{"compound": "ZrCp(NMe2)3 adsorbed on bare In0.5Ga0.5As(110)", "system": "undissociated, 0.51 molecules/nm²", "method": "r²SCAN+rVV10", "remark": "the alloy is an ordered stand-in", "q_ads (Bader, net) [e]": 0.09, "ΔE_vac on adsorption [eV]": -0.79}
{"compound": "adsorbed cyclo-C(CH3)CH2CH2CHCH on the (100) surface of rhodium", "method": "rev-vdW-DF2", "total net Bader charge summed over the adsorbate atoms [e]": -0.04, "adsorption-induced work function change at a coverage of one adsorbate per 1.16 nm² [eV]": -0.95, "maximum harmonic vibrational wavenumber of the adsorbate [1/cm]": 3023}
{"compound": "Ti(NMe2)4 adsorbed on bare GaN(10-10)", "system": "undissociated, 1.01 molecules/nm²", "method": "r²SCAN+rVV10", "remark": "partly dissociated, with a bond stretched by over 18%", "q_ads (Bader, net) [e]": 0.04, "ΔE_vac on adsorption [eV]": -1.48}
{"compound": "MoO2Cl2 on Mo(110) with 14.3 preadsorbed Al atoms per nm²", "system": "cell cross-section 1.12 nm^2", "method": "rev-vdW-DF2", "remark": "it may split as it lands", "total net Bader charge summed over the adsorbate atoms [e]": -3.82, "ΔΦ_ads [eV]": 0.03, "maximum harmonic vibrational wavenumber of the adsorbate [1/cm]": 590}
{"compound": "AlMe2(OiPr) adsorbed on Ge(100)-(2×1), with one OH and one H on each dimer, and every OH on the same side of the row", "system": "undissociated, 0.78 molecules/nm²", "method": "r²SCAN+rVV10", "q_ads (Bader, net) [e]": 0.04, "ΔE_vac on adsorption [eV]": 0.26}
{"compound": "NO on the (111) surface of iridium precovered with 2.9 CH2CHCH2 species per nm²", "system": "cell cross-section 1.03 nm^2", "method": "rev-vdW-DF2", "total net Bader charge summed over the adsorbate atoms [e]": -0.68, "ΔΦ_ads [eV]": 0.27, "maximum harmonic vibrational wavenumber of the adsorbate [1/cm]": 1339}
{"compound": "extra F atom on RhAl(110) (Al/Rh termination) at a pre-existing F coverage of 9.9 nm⁻²", "system": "cell cross-section 1.01 nm^2", "method": "rev-vdW-DF2", "remark": "the surface itself rearranges; the layer rearranges into a lower form than its reference; the layer has a lower arrangement that the search missed; the search may have missed a lower arrangement of the layer; may include a further rebuilding of the surface", "total net Bader charge summed over the adsorbate atoms [e]": -0.89, "ΔΦ_ads [eV]": 0.05, "maximum harmonic vibrational wavenumber of the adsorbate [1/cm]": 441}
{"compound": "adsorbed MoF6 on an unsupported WS2 monolayer", "system": "undissociated, 0.72 molecules/nm²", "method": "r²SCAN+rVV10", "remark": "the gap nearly closes, so it's sensitive to the cell and method", "q_ads (Bader, net) [e]": -0.13, "ΔE_vac on adsorption [eV]": 0.26}
{"compound": "adsorbed Mo(CO)6 on 4H-SiC(0001):H with every surface Si site bearing one H", "system": "undissociated, 1.02 molecules/nm²", "method": "r²SCAN+rVV10", "q_ads (Bader, net) [e]": -0.02, "ΔE_vac on adsorption [eV]": -0.02}
{"compound": "SiH3SiH2 on Si-terminated C54 TiSi2(111) with preadsorbed CH3 (10.3 nm⁻²)", "system": "cell cross-section 1.36 nm^2", "method": "rev-vdW-DF2", "remark": "the surface itself rearranges; the layer rearranges into a higher form than its reference, and a lower one may exist; an adsorbed state may be short-lived; the layer has a lower arrangement that the search missed; may include a further rebuilding of the surface", "total net Bader charge summed over the adsorbate atoms [e]": -0.36, "ΔΦ_ads [eV]": 0.11, "maximum harmonic vibrational wavenumber of the adsorbate [1/cm]": 2178}
{"compound": "adsorbed atomic Cl on Si-terminated CoSi2(111) precovered with PF3 at 1.8 × 10¹⁴ cm⁻²", "system": "cell cross-section 1.12 nm^2", "method": "rev-vdW-DF2", "total net Bader charge summed over the adsorbate atoms [e]": -0.71, "ΔΦ_ads [eV]": 0.17, "maximum harmonic vibrational wavenumber of the adsorbate [1/cm]": 311}
{"compound": "CH3N(CH2)CH3 adsorbed on Al-terminated NiAl(100)", "method": "rev-vdW-DF2", "total net Bader charge summed over the adsorbate atoms [e]": -0.88, "adsorption-induced work function change at a coverage of one adsorbate per 1.0 nm² [eV]": -0.84, "maximum harmonic vibrational wavenumber of the adsorbate [1/cm]": 3008}
{"compound": "SiH3SiH2 adsorbed on Si-terminated IrSi(011) (axes b < a < c) precovered with 2.5 CH2CHCH2 per nm²", "system": "cell cross-section 1.57 nm^2", "method": "rev-vdW-DF2", "total net Bader charge summed over the adsorbate atoms [e]": 0.46, "ΔΦ_ads [eV]": 0.06, "maximum harmonic vibrational wavenumber of the adsorbate [1/cm]": 2150}
{"compound": "Si-terminated PtSi(011) (axes b < a < c) with 12.7 Pt per nm² preadsorbed plus adsorbed atomic H", "system": "cell cross-section 1.58 nm^2", "method": "rev-vdW-DF2", "remark": "the surface itself rearranges; the layer rearranges into a lower form than its reference; the layer has a lower arrangement that the search missed; the layer is metastable", "total net Bader charge summed over the adsorbate atoms [e]": -0.07, "maximum harmonic vibrational wavenumber of the adsorbate [1/cm]": 1353}
{"compound": "Ni(acac)2 adsorbed on Ni/Si-terminated NiSi(111) precovered with 3.9 I per nm²", "system": "1.54 nm² cell, acac: acetylacetonate", "method": "rev-vdW-DF2", "total net Bader charge summed over the adsorbate atoms [e]": -2.79, "ΔΦ_ads [eV]": -0.82, "maximum harmonic vibrational wavenumber of the adsorbate [1/cm]": 3091}
{"compound": "Si2Cl6 adsorbed on Si-terminated NbSi2(10-12) precovered with 7.8 Cl per nm²", "system": "1.53 nm² cell", "method": "rev-vdW-DF2", "remark": "the surface itself rearranges; the layer rearranges into a lower form than its reference", "total net Bader charge summed over the adsorbate atoms [e]": 0.01, "ΔΦ_ads [eV]": -0.06, "maximum harmonic vibrational wavenumber of the adsorbate [1/cm]": 591}